DFT results

Er3Ni6Al2 (space group Im-3m) | r²SCAN | ħω_ph at 50% of cumulative ρ(77 K) 13 meV
Re3N (space group P-6m2) | PBEsol + spin-orbit coupling | ħω_ph at 50% of cumulative ρ(77 K) 20 meV
La2Ni4GeP3 (space group P-4m2) | r²SCAN | ħω_ph at 50% of cumulative ρ(77 K) 9.7 meV
CoSbTe (space group Pmn2_1) | r²SCAN | ħω_ph at 50% of cumulative ρ(77 K) 16 meV
LaNi2P2 (space group I4/mmm) | r²SCAN | ħω_ph at 50% of cumulative ρ(77 K) 12 meV
LiRhIn2 (space group Fm-3m) | r²SCAN | ħω_ph at 50% of cumulative ρ(77 K) 9.4 meV
FeCoAl12 (space group Amm2) | r²SCAN | ħω_ph at 50% of cumulative ρ(77 K) 13 meV
Ti3SiO (space group Cmcm) | r²SCAN | ħω_ph at 50% of cumulative ρ(77 K) 23 meV
MgCu4Sn (space group F-43m) | r²SCAN | ħω_ph at 50% of cumulative ρ(77 K) 11 meV
TmBi (space group Fm-3m) | r²SCAN | ħω_ph at 50% of cumulative ρ(77 K) 14 meV
Nb4N5 (space group I4/m) | r²SCAN | ħω_ph at 50% of cumulative ρ(77 K) 5.7 meV
Ca2VIr3 (space group P6_3/mmc) | r²SCAN | ħω_ph at 50% of cumulative ρ(77 K) 13 meV
Ca3Ni4Si4 (space group I-43m) | r²SCAN | ħω_ph at 50% of cumulative ρ(77 K) 19 meV
CsCl-type RuSi | r²SCAN | ħω_ph at 50% of cumulative ρ(77 K) 13 meV
Y2NiCu3Ga4 (space group P-4m2) | r²SCAN | ħω_ph at 50% of cumulative ρ(77 K) 11 meV
NdIrIn2 (space group Cmcm) | r²SCAN | ħω_ph at 50% of cumulative ρ(77 K) 8.9 meV
Zr4Al11Ge (space group Pmmm) | r²SCAN | ħω_ph at 50% of cumulative ρ(77 K) 19 meV
Ta2Te (space group P4/nmm) | PBEsol + spin-orbit coupling | ħω_ph at 50% of cumulative ρ(77 K) 11 meV
Cu6Zn (space group R-3) | r²SCAN | ħω_ph at 50% of cumulative ρ(77 K) 16 meV
Ca3Al2Ge2 (space group Immm) | r²SCAN | ħω_ph at 50% of cumulative ρ(77 K) 15 meV
SrMg2Ag (space group Cmcm) | r²SCAN | ħω_ph at 50% of cumulative ρ(77 K) 10 meV
Ti3Mn2Pt (space group P4/mmm) | PBEsol + spin-orbit coupling | ħω_ph at 50% of cumulative ρ(77 K) 12 meV
CaBe2Ge2 (space group P4/nmm) | r²SCAN | ħω_ph at 50% of cumulative ρ(77 K) 17 meV
Pt2Te3 (space group R-3m) | r²SCAN | ħω_ph at 50% of cumulative ρ(77 K) 9.7 meV